Q: What does DFT (r2SCAN) give for a hafnium dopant on an indium site (HfIn) in Ga1 In1 S3 in P6$_1$ (1-in-6 replacement)?
A: The ΔE$_{sub}$ is -1.30 eV.

Task: estimate the SOGGA result for the (100) surface of LaRh2Si2N in I4/mmm (8.0 Å film).
Answer: electronic density of states near the Fermi level (within about 0.2 eV) 0.467 states/eV per atom

Task: estimate the DFT (PBEsol) result for the Ag3 Ni2 O6 Pt1(010) surface in C2/m (slab thickness = 4.5 Å).
Answer: total magnetic moment per atom 0.24 Bohr magnetons per atom

Task: estimate the DFT (r2SCAN) result for a (110)-oriented film of Rh1 Ru1 Ti1 Zn1 (approximately 9 Å thick, with Co on the outermost Rh sites).
Answer: electronic density of states near the Fermi level (within about 0.2 eV) 0.701 states/eV per atom

Q: What does DFT (r2SCAN) give for the Ag2 Al2 S1 Se3(100) surface in C2 (slab thickness = 16.3 Å)?
A: The E$_{surf}$ is 0.77 J m⁻².

Q: What does DFT (r2SCAN) give for the Al4 As4 Ga1 P1(100) surface in Imm2 (slab thickness = 6.0 Å)?
A: The CBM depth below vacuum is 4.95 eV.

Q: What does AM05 give for Nb1 Pt3 in I4/mmm?
A: The formation energy is -0.68 eV per atom.

Q: What does OFR2 give for a neutral As vacancy (next to 2 B and 2 Ga) in Ga3BN2As2 in Cm (32-atom cell, from the pure elements) (remark: doubtful: it includes the strain energy of another functional's geometry)?
A: The formation enthalpy is 2.44 eV.